First-principles data

Formula  Space group  Case  Method  Surface energy [J/m²]
orthorhombic YScO3 (121)  Pnma, orthorhombic  -  r2SCAN  1.35
tetragonal CoCd4In7Sn4As16 (112)  I-4, tetragonal  -  r²SCAN+rVV10  0.84
rhombohedral Mn3FeS6 (0001)  R-3, rhombohedral  -  r²SCAN+rVV10  0.60
orthorhombic Hf2ZnN (041)  Cmcm, orthorhombic  -  r2SCAN  2.06
monoclinic Sc6As5Se (131)  C2/m, monoclinic  -  r2SCAN  0.70
cubic Ti6InBi (210)  Pm-3, cubic  -  r2SCAN  1.59
monoclinic CsSrAsTe3 (100)  P2_1/c, monoclinic  -  r²SCAN+rVV10  0.23
BaAg2MnV2O8  P-3  (11-20) surface  r²SCAN+U  0.72
Be2GeSiP4  I-4  (121) surface  r2SCAN  1.24
orthorhombic K2MgSiO4 (100)  Pca2_1, orthorhombic  -  r2SCAN  0.95
orthorhombic Ra3Sb4 (100)  Fdd2, orthorhombic  -  r²SCAN+rVV10  0.48
TaGe  P213  (201) surface  r2SCAN  2.06
monoclinic Sc6Te2Se (310)  C2/m, monoclinic  -  r²SCAN+rVV10  1.00
cubic Bi3Ru3O11 (110)  Pn-3, cubic  -  r2SCAN  1.05
monoclinic V3CrC (100)  C2/m, monoclinic  ISPIN = 1  r2SCAN  2.74
CaSbF5  Cc  (11-2) surface  r2SCAN  0.32
NaHf4N5  Immm  (011) surface  r2SCAN  1.46
orthorhombic Gd2Al3 (151)  Fdd2, orthorhombic  -  r2SCAN  1.24
orthorhombic ReP3 (201)  Pnma, orthorhombic  -  r2SCAN  1.58
A15 Cr3Ir (310)  -  -  r2SCAN  2.50
hexagonal PtIn (20-21)  P6_3/mmc, hexagonal  -  r2SCAN  1.15
orthorhombic LiInS2 (010)  Pna2_1, orthorhombic  -  r2SCAN  0.53
rhombohedral Ba2Pd7 (0001)  R-3m, rhombohedral  -  r2SCAN  0.84
orthorhombic ZrRhGe (101)  Pnma, orthorhombic  -  r2SCAN  1.84